An O atom (neighbours Zn at 2.02 Å (which has 5 O), In at 2.12 Å (5 O), In at 2.19 Å (6 O), In at 2.23 Å (6 O); 2.54 Å from the defect) at an O vacancy (charge 0; the missing O was bonded to 4 In; nearest metals In at 1.7 Å, In at 2.3 Å, In at 2.6 Å, In at 2.7 Å and Ga at 3.4 Å) in amorphous indium gallium zinc oxide with an atomic ratio of In:Ga:Zn = 10:1:1 was studied in LAK ΔSCF on r²SCAN geometries (remark: not checked against measurements; a learned potential made the glass; it may ionize in a larger cell), where its XPS chemical shift ΔEb of the O 1s level relative to its mean in the defect-free film equals -0.39 eV. A Ga atom (bonded to 4 O; 2.91 Å from the defect) at an O vacancy holding one H (charge -1; as H on metal; the missing O was bonded to 2 In and 1 Ga; nearest metals Ga at 2.0 Å, In at 2.6 Å, In at 2.9 Å, Ga at 2.9 Å and Zn at 3.3 Å) in a-InGaZnO4 at a low density of 5.53 g/cm³ was studied in LAK on r²SCAN geometries (remark: such values missed their lab check; a learned potential made the glass; metals trap two of the electrons, and in HSE06 such forms are almost never as stable as charge +1), where its C_Q (e²qQ/h) of ⁷¹Ga equals 13.2 MHz.